Hg (I4/mmm) by PBEsol -> DOS near E_F (about ±0.4 eV) 0.187 states/eV per atom
W2TaN3 (Immm) by r2SCAN -> DOS near E_F (about ±0.4 eV) 0.443 states/eV per atom
Fe5CdO8 (F-43m) by PBE -> DOS near E_F (about ±0.4 eV) 0.540 states/eV per atom, spin polarization near the Fermi level -40.17 %, largest atomic spin magnetic moment 3.828 μB
Pt4GeSi3 (Cmc21), -1% biaxial strain in the (001) plane by r2SCAN -> DOS near E_F (about ±0.4 eV) 0.238 states/eV per atom, strain energy 2.785 meV per atom, average in-plane stress (tensile positive) -2.812 GPa
ZrTaAlC (P3m1) by optB88-vdW -> DOS near E_F (about ±0.4 eV) 0.364 states/eV per atom
V2Al5 (P4/mbm) by rev-vdW-DF2 -> DOS near E_F (about ±0.4 eV) 0.583 states/eV per atom
PdRuNi2Ge2Si2 (Pm), at 5 GPa by PBE -> DOS near E_F (about ±0.4 eV) 0.277 states/eV per atom
Co4B3 (C2/c), biaxially strained by +3% in the (100) plane by PBE -> DOS near E_F (about ±0.4 eV) 0.948 states/eV per atom, spin polarization near the Fermi level -25.07 %, largest atomic spin magnetic moment 0.362 μB, strain energy 17.78 meV per atom, average in-plane stress (tensile positive) 10.85 GPa
SrPbRu2O6 (Pmma), ordered Pmma structure with 67% unlike-atom pairs by LDA -> DOS near E_F (about ±0.4 eV) 0.727 states/eV per atom, spin polarization near the Fermi level -10.83 %, largest atomic spin magnetic moment 0.925 μB
ZrMoN2 (P-3m1), ordered P-3m1 structure with 62% unlike-atom pairs by PBEsol -> DOS near E_F (about ±0.4 eV) 0.410 states/eV per atom, total energy with respect to the P-3m1 configuration with 25% unlike-atom pairs -36.81 meV per atom
V2InO4 (Fd-3m), in the unit cell of V2AlO4 by PBEsol -> DOS near E_F (about ±0.4 eV) 0.603 states/eV per atom, spin polarization near the Fermi level 30.13 %, largest atomic spin magnetic moment 1.143 μB
RuCo2PtSi8 (R3m), biaxially strained by -3% in the (0001) plane by PBE -> DOS near E_F (about ±0.4 eV) 0.314 states/eV per atom, strain energy 13.02 meV per atom, average in-plane stress (tensile positive) -4.745 GPa
Pt5B4 (P6_3/mmc), in the unit cell of Rh5B4 by PBE -> DOS near E_F (about ±0.4 eV) 0.380 states/eV per atom
HfZr3N4 (P-6m2) by PBEsol -> DOS near E_F (about ±0.4 eV) 0.256 states/eV per atom, total energy with respect to the P-3m1 configuration with 25% unlike-atom pairs 0.058 meV per atom
HfTi7N4 (Imm2) by PBEsol -> DOS near E_F (about ±0.4 eV) 0.499 states/eV per atom
La3Pt3Sb4 (I-43d), in the unit cell of La3Pt3Bi4 by r2SCAN -> DOS near E_F (about ±0.4 eV) 0.796 states/eV per atom